evGW@r2SCAN gives alpha-LiAlO2 (space group R-3m) a calculated band gap of 10.48 eV.
PET-OMat-S (machine-learned potential) gives Ag2CuRu intermetallic (space group I-4m2) a wavenumber of the lowest-lying optical phonon at the Brillouin zone centre (negative if imaginary) of 125.2 cm-1.
LDA gives LiZnPSe4 (space group I-4) a direction-averaged hole mass m_h (harmonic mean) of 0.634 m0.
HSE06+D3(BJ) gives Sn7GeAs8Se8 (space group P2) (remark: doubtful: it includes the strain energy of another functional's geometry) an alloy formation enthalpy from the Pnna parent compounds GeAsSe and SnAsSe of 3.110 meV/atom.